Task: estimate the r2SCAN result for the (02-21) surface of GdCo12B6 (R-3m).
Answer: E$_{ad}$ of Cl using r²SCAN -2.378 eV